We ran ωB97M-V/SMD//B3LYP-D4 on the first transition state in the aqueous cleavage of the Hf-N bond of Hf(OH)3-NHHf(OH)3 (a cluster model of the oxidised surface of a nitride of Hf) by F⁻ (3 further explicit waters, etchant at 1 mol/L, a path on which the metal first binds the new group; at this point: Hf-F forms and H transfer) and found that its Hf-N WBO (bond to leaving group) is 0.45, its intrinsic atomic orbital partial charge on the central hafnium atom is 1.75 e, its IAO charge on the leaving N is -0.99 e and its Wiberg bond order (WBO) of the forming hafnium–fluorine bond is 0.05.

We ran ωB97M-V/SMD//B3LYP-D4 on the intermediate in the aqueous cleavage of the Hf-N bond of Hf(NH2)3-NHHf(NH2)3 (a cluster model of a nitrogen-rich nitride of Hf) by HCl (3 further explicit waters, etchant at 1 mol/L, its parts already together, a path on which the metal first binds the new group; at this point: with the bond whole and a new group other than water on the metal) and found that its Hf-N WBO (bond to leaving group) is 0.48, its intrinsic atomic orbital partial charge on the central hafnium atom is 1.43 e and its IAO charge on the leaving N is -0.95 e.

We ran ωB97M-V/SMD//B3LYP-D4 on the intermediate in the aqueous cleavage of the Hf-N bond of Hf(NH2)3-NHHf(NH2)3 (a cluster model of a nitrogen-rich nitride of Hf) by HF with H3O⁺ (3 further explicit waters, etchant at 1 mol/L, its parts already together, a path on which the metal first binds the new group; at this point: with the bond whole and a new group other than water on the metal) and found that its Hf-N WBO (bond to leaving group) is 0.50, its intrinsic atomic orbital partial charge on the central hafnium atom is 1.67 e and its IAO charge on the leaving N is -0.93 e.

We ran ωB97M-V/SMD//B3LYP-D4 on the third transition state in the aqueous cleavage of the Hf-N bond of Hf(OH)3-NH2 (a cluster model of the oxidised surface of a nitride of Hf) by H2O2 (keeping its O-O bond) (3 further explicit waters, etchant at 1 mol/L, a path on which the metal first binds the new group; at this point: Hf-O forms and 2 H transfers) and found that its Hf-N WBO (bond to leaving group) is 0.34, its intrinsic atomic orbital partial charge on the central hafnium atom is 1.67 e, its IAO charge on the leaving N is -0.79 e and its Wiberg bond order (WBO) of the forming hafnium–oxygen bond is 0.45.

We ran ωB97M-V/SMD//B3LYP-D4 on the fifth transition state in the aqueous cleavage of the Hf-N bond of Hf(NH2)3-NHHf(NH2)3 (a cluster model of a nitrogen-rich nitride of Hf) by H3PO4 (3 further explicit waters, etchant at 1 mol/L, a path on which the metal first binds the new group; at this point: Hf-N breaks) and found that its Hf-N WBO (bond to leaving group) is 0.05, its intrinsic atomic orbital partial charge on the central hafnium atom is 1.66 e and its IAO charge on the leaving N is -0.95 e.

We ran ωB97M-V/SMD//B3LYP-D4 on the intermediate in the aqueous cleavage of the Hf-N bond of Hf(OH)3-NHHf(OH)3 (a cluster model of the oxidised surface of a nitride of Hf) by HF (3 further explicit waters, etchant at 1 mol/L, a path on which the metal first binds the new group; at this point: with the bond whole and a new group other than water on the metal) and found that its Hf-N WBO (bond to leaving group) is 0.45, its intrinsic atomic orbital partial charge on the central hafnium atom is 1.75 e, its IAO charge on the leaving N is -0.99 e and its WBI(Hf–F, new bond) is 0.65.

When the second transition state in the aqueous cleavage of the Hf-N bond of Hf(OH)3-NH2 (a cluster model of the oxidised surface of a nitride of Hf) by HF (3 further explicit waters, etchant at 1 mol/L, a path on which the metal first binds the new group; at this point: Hf-N breaks) is calculated with ωB97M-V/SMD//B3LYP-D4, the Hf-N WBO (bond to leaving group) is 0.08, the intrinsic atomic orbital partial charge on the central hafnium atom is 1.80 e and the IAO charge on the leaving N is -0.84 e.

We ran ωB97M-V/SMD//B3LYP-D4 on the first transition state in the aqueous cleavage of the Hf-N bond of Hf(OH)3-NHHf(OH)3 (a cluster model of the oxidised surface of a nitride of Hf) by HCl (3 further explicit waters, etchant at 1 mol/L, its parts already together, a path on which the metal first binds the new group; at this point: Hf-Cl forms) and found that its Hf-N WBO (bond to leaving group) is 0.56, its intrinsic atomic orbital partial charge on the central hafnium atom is 1.78 e, its IAO charge on the leaving N is -0.97 e and its Wiberg bond order (WBO) of the forming hafnium–chlorine bond is 0.17.

When the second transition state in the aqueous cleavage of the Hf-N bond of Hf(OH)3-NH2 (a cluster model of the oxidised surface of a nitride of Hf) by HCl (3 further explicit waters, etchant at 1 mol/L, its parts already together, a path on which the metal first binds the new group; at this point: Hf-N breaks and H transfer) is calculated with ωB97M-V/SMD//B3LYP-D4, the Hf-N WBO (bond to leaving group) is 0.07, the intrinsic atomic orbital partial charge on the central hafnium atom is 1.68 e and the IAO charge on the leaving N is -0.84 e.